{"compound": "bare monoclinic-phase ZrO2 (-111) substrate", "system": "surface O atom (bonded to 3 Zr, and to Si of the adsorbate; 0.7 Å below the adsorbate-free surface's top heavy atom) beside intact adsorbed SiH2(NEt2)2, 0.75 nm⁻² coverage", "method": "r2SCAN ΔSCF on r2SCAN+rVV10 geometries", "remark": "its lab check passed, but had no case like this", "O 1s core ionization energy (relative to the vacuum level of the surface with no adsorbate, calibrated using one experimental peak) [eV]": 535.78, "O 1s BE shift from the substrate signal [eV]": 0.63, "initial-state component of the O 1s binding energy shift with respect to the substrate line [eV]": 0.22, "relaxation contribution to the O 1s chemical shift with respect to the substrate peak [eV]": 0.41}
{"compound": "amorphous Ga-Zn mixed oxide with a molar Ga-to-Zn ratio of 1:2", "system": "O atom (bonded to 3 Zn; 2.78 Å from the defect) at interstitial H (charge +1; as a hydroxyl; nearest metals Zn at 2.4 Å, Zn at 2.4 Å, Zn at 2.4 Å, Ga at 2.6 Å and Zn at 2.8 Å)", "method": "LAK on r2SCAN geometries", "remark": "such values missed their lab check; a learned potential made the glass; includes a lasting rearrangement of the glass", "¹⁷O quadrupolar coupling constant C_Q [MHz]": 3.42}
{"compound": "hydroxylated monoclinic HfO2(001), with 7.6 bridging OH per nm²", "system": "band of the bend of OH bonded to two Hf (the highest in wavenumber of 3 such; 4 modes per cell), 1.1 nm² cell", "method": "DFT (PBEsol)", "remark": "not checked against measurements; rough, from few k-points", "infrared intensity per cell, sum of the two in-plane polarizations [km/mol]": 650}
{"compound": "TiTaN2", "space_group": "I41/amd", "system": "Mn on Ti's site, an ordered alloy", "method": "RPBE on r2SCAN geometries", "remark": "not checked against measurements", "solution energy of Mn relative to bulk Mn and bulk Ti [eV]": 2.64}
{"compound": "amorphous In-Ga-Zn oxide (In:Ga:Zn = 3:1:2)", "system": "Ga atom (bonded to 4 O; 3.42 Å from the defect) at an O vacancy with one H 2.1 Å away (charge -1; as H on metal; the missing O was bonded to 3 In; the metals nearest to the vacant site are In at 1.8 Å, In at 2.1 Å, In at 2.5 Å, In at 3.7 Å and In at 3.7 Å)", "method": "LAK on r2SCAN geometries", "remark": "such values missed their lab check; a learned potential made the glass; the structure isn't a minimum in HSE06; it may ionize in a larger cell; metals trap two of the electrons, and in HSE06 such forms are almost never as stable as charge +1; the sign means little, as η is near 1", "⁷¹Ga quadrupole coupling constant (C_Q) [MHz]": -13.3}
{"compound": "antipolar orthorhombic Hf0.5Zr0.5O2 (Pbca) with 6.25 cat.% Al, 3.12 cat.% Ti and charge-compensating oxygen vacancies (1.56% of O sites)", "system": "stress-free, Zr15Hf14Al2TiO63 SQS supercell, one configuration", "method": "DFT (r2SCAN)", "remark": "not checked against measurements", "pseudocubic short-axis length [Å]": 5.005, "median of the three pseudocubic lattice parameters [Å]": 5.047, "longest pseudocubic lattice constant [Å]": 5.217}
{"compound": "wurtzite-structure GaN containing 8.33 at.% magnesium and 8.33 at.% silicon relative to total cations", "system": "(0001) film, εxx = εyy = +2%, single SQS cell (Ga40Mg4Si4N48)", "method": "DFT (PBEsol)", "remark": "not checked against measurements", "piezoelectrically stiffened longitudinal sound velocity along the c axis [km s⁻¹]": 7.78}
{"compound": "bilayer of WSiGeN4 (N-Ge-N-W-N-Si-N from the bottom) on MoSi2N4 in AbBcBbA BaAcAaB stacking", "system": "site order bottom to top, uppercase = anion, coherently strained layers", "method": "r2SCAN+rVV10", "remark": "not checked against measurements", "VBM at Γ relative to the vacuum level above [eV]": -4.746, "wavefunction weight on layer 1 from the bottom at the valence band edge Ev [%]": 96, "wavefunction weight on layer 2 from the bottom at the valence band edge Ev [%]": 4, "CBM energy at the K point referenced to the top-surface vacuum level [eV]": -3.092, "layer 1 character of the conduction-band minimum (bottom layer = 1) [%]": 0.00, "layer 2 character of the conduction-band minimum (bottom layer = 1) [%]": 100}
{"compound": "Ge(001)-(2×1):H", "system": "reaction SiH3CH3(g) + H* → SiH2CH3* + H2(g) (exchange with a surface group; the two bonds swap partners) at a surface Ge atom, 2.56 nm² surface cell", "method": "rev-vdW-DF2//r2SCAN+rVV10", "remark": "not checked against measurements", "reactant adsorption energy (negative if bound) [eV]": -0.24, "overall reaction energy, from separated reactants to separated products [eV]": -0.37, "reaction energy from separated reactants to adsorbed products, before desorption [eV]": -0.41, "desorption energy of the gaseous product [eV]": 0.04}
{"compound": "(CH3)3CNH2/Rh(111) with 1.9 acac nm⁻² preadsorbed", "system": "1.57 nm² cell, acac: acetylacetonate", "method": "RPBE//rev-vdW-DF2", "remark": "the same calculation in rev-vdW-DF2 missed its lab check on clean surfaces; the clean surface's cell may differ in width", "change in adsorption energy relative to the clean surface (positive = weaker binding) [eV]": 0.46}
{"compound": "bare (111)-oriented iridium surface", "system": "ordered monolayer of C6H6O (R-OH → RO* + ½ H2, R = phenyl)", "method": "r2SCAN+rVV10 on rev-vdW-DF2 geometries", "remark": "this kind of calculation missed its lab check; at one density or more, a ring has leant over, and binds through its carbons", "most stable coverage by energy per molecule (among 3.93, 4.49 and 5.24) [molecules/nm²]": 3.93}
{"compound": "amorphous Al2O3 bearing 7.2 fluorine atoms per square nanometer", "system": "C atom (bonded to 3 H and C; one of 2 alike) of intact adsorbed AlMe2(OiPr), 0.90 nm⁻² coverage", "method": "r2SCAN ΔSCF on r2SCAN+rVV10 geometries", "remark": "its lab check passed, but had no case like this; one small patch, and a learned potential made the glass; the surface is metastable, as it has a lower form; a bond of the surface opens", "C 1s core ionization energy (relative to the vacuum level of the surface with no adsorbate, calibrated using one experimental peak) [eV]": 290.64}
{"compound": "amorphous InGaZnO4", "system": "O atom (bonded to 1 In, 1 Ga and 2 Zn; 3.34 Å from the defect) at interstitial H (charge +1; as a hydroxyl; nearest metals In at 2.5 Å, Zn at 2.5 Å, Zn at 2.5 Å, Ga at 2.8 Å and Zn at 3.1 Å)", "method": "HSE06 on r2SCAN geometries", "remark": "such values missed their lab check; a learned potential made the glass", "¹⁷O quadrupolar coupling constant C_Q [MHz]": 2.92}
{"compound": "inward hopping of F atoms at the CoAl(110) surface with Al/Co termination", "system": "F coverage 4.4 nm⁻² (3 per cell), least strongly bound atom, lowest-energy adsorption site → lowest-energy subsurface site (depth ≤ 2.15 Å), others stay on the surface", "method": "BEEF-vdW + harmonic transition-state theory on rescaled rev-vdW-DF2 geometries and vibrations", "remark": "not checked against measurements", "log10 of the rate coefficient in 1/s at 200 °C": -35.6, "log10 of the rate coefficient in 1/s at 300 °C": -27.2, "log10 of the rate coefficient in 1/s at 400 °C": -21.3}
{"compound": "single Sn adatom at a square-microfacet (A-type) step on the Pd(111) surface", "method": "transition-state theory on r2SCAN+rVV10 with PBEsol's prefactor", "remark": "this method missed its lab check on barriers; the slab's magnetism may be an artefact", "terrace diffusion hop rate per path at 25 °C [s⁻¹]": 1.6e+10, "terrace diffusion hop rate per path at 100 °C [s⁻¹]": 4e+10}
{"compound": "a free-standing (100) film of 8 cation layers cut from rock salt (Fm-3m) ZnO", "system": "2×2 cell, with 2 HF taken up on each face per 36 Å² cell", "method": "r2SCAN+rVV10", "remark": "not checked against measurements", "specific surface energy (mean of both faces, relative to the crystal and free HF at 0 K) [J m⁻²]": -0.2, "total energy referenced to the bulk P63mc wurtzite crystal and isolated HF molecules (T = 0 K) [meV per cation]": 120.7, "energy of the crystal that it was cut from relative to the bulk wurtzite (P63mc) phase [meV per cation]": 148.0, "energy of adsorption on the initially bare film, per HF (negative when energetically favoured) [eV]": -1.445}
{"compound": "reaction Co(iPr-amd)2* → Co(iPr-amd)* + iPr-amd* on Si-terminated CoSi2(111) precovered with 5.4 Cl per nm²", "system": "1.49 nm² cell, iPr-amd: N,N'-diisopropylacetamidinate", "method": "harmonic transition-state theory on RPBE//rev-vdW-DF2", "remark": "includes a transfer of charge that depends on the cell, and is probably overstated; a lower path may have been missed; may be too fast, as any rise to the separated fragments isn't counted; may be bound too weakly, as this method favours another spin", "lg(k_fwd/s⁻¹) at 200 °C": -26.0, "lg(k_fwd/s⁻¹) at 300 °C": -19.6, "lg(k_fwd/s⁻¹) at 400 °C": -15.0}
{"compound": "fivefold-coordinated site on GaF3(01-12)", "system": "ligand transfer F* + GeCl4 → Cl* + GeFCl3, which hands Cl to a top Ga atom (originally bonded to 5 F), 2.01 nm² surface cell", "method": "RPBE//r2SCAN+rVV10", "remark": "not checked against measurements; the ligand ends on another atom", "net reaction energy including product desorption, relative to the separated reactants [eV]": -0.03, "product desorption energy [eV]": -0.86}
{"compound": "cubic zinc-blende AlN with 25% of the cations substituted by Zn and 25% by Sn", "system": "stress-free, Al24Zn12Sn12N48 SQS supercell, one configuration", "method": "DFT (r2SCAN)", "remark": "not checked against measurements", "ΔE relative to wurtzite [meV per formula unit]": 4.3}
{"compound": "otherwise clean Si(001)-2×1, with its top layer of Ge", "system": "band of the rock of SiH2 bonded to two Ge (one mode per cell) at the reacting site before the step SiH2* → SiH* + H* (bridging neighbouring atoms of two dimers in one row (Ge and Ge)), 2.4 nm² cell", "method": "DFT (PBEsol)", "remark": "not checked against measurements", "IR intensity per cell from the dynamic dipole normal to the surface [km/mol]": 0.7}
{"compound": "slab of Pca2_1 Hf0.5Zr0.5O2(001) in contact on both sides with the Si face of short-circuited CoSi2(001) electrodes", "system": "8 cation planes thick, ordered alloy, fluorite-type CoSi2 strained to fit the film, abrupt single-domain model, polarization counted from cubic fluorite, with 1/2 O added for each outermost cation at its top interface, polarized away from the top interface", "method": "r2SCAN+rVV10", "remark": "not checked against measurements; the electrode is strained by up to 5.1%; includes any change in the interface's reconstruction", "excess-oxygen formation energy at the initially stoichiometric interface (uncorrected, chemical potential set by O2 at 0 K) [eV per O added]": -4.08}
{"compound": "amorphous Ga-Zn mixed oxide with a molar Ga-to-Zn ratio of 1:5", "system": "O atom (neighbours Zn at 1.95 Å (which has 4 O), Zn at 1.96 Å (4 O), Zn at 2.01 Å (4 O), Zn at 2.07 Å (4 O)), quenched, defect-free, sample ID 6, 1 eV broadening applied, energy calibrant: measured ZnO peak", "method": "LAK with a full core hole on r2SCAN geometries", "remark": "such values missed their lab check; a learned potential made the glass", "O K-edge absorption threshold (taken at a cross-section of 0.25 Mb) [eV]": 531.80, "O K-edge XAS centroid (528–548 eV) [eV]": 538.53, "oxygen K-edge absorption peak energy (1st of 4 peaks) [eV]": 534.1, "O K-edge absorption peak energy (2nd of 4 peaks) [eV]": 537.5, "energy position of peak 3 of 4 in the O K-edge absorption spectrum [eV]": 540.5, "E_peak (O K-edge XAS, peak 4 of 4) [eV]": 545.6}
{"compound": "tetragonal TaAl3", "space_group": "I4/mmm", "system": "D0₂₂ structure, (001)[010] shear at a constant hydrostatic pressure of 4 GPa, other stresses relaxed, stress and strain measured from the pressurized state", "method": "DFT (r2SCAN)", "shear stress (true) at 1.4% applied shear strain [GPa]": 1.79, "shear stress (true) at 3.5% applied shear strain [GPa]": 4.43, "shear stress (true) at 7% applied shear strain [GPa]": 8.64, "shear stress (true) at 10.5% applied shear strain [GPa]": 12.4, "shear stress (true) at 14% applied shear strain [GPa]": 15.7, "shear stress (true) at 17.5% applied shear strain [GPa]": 18.2}
{"compound": "wurtzite AlN", "system": "P substitutional on N (PN), spin-polarized, total moment 1 μB at charge state +1 and 0 μB at charge state 0", "method": "hybrid DFT (HSE06)", "remark": "such energies were too low in their lab check", "vertical optical emission energy, conduction band to defect, charge +1 before capture [eV]": 3.83, "vertical excitation energy from the defect level to the CBM, initial charge state 0 [eV]": 5.34, "vertical emission energy for recombination of a valence band hole with the defect in charge state 0 [eV]": 0.25, "vertical absorption energy for exciting a valence band electron to the defect at charge +1 [eV]": 1.77}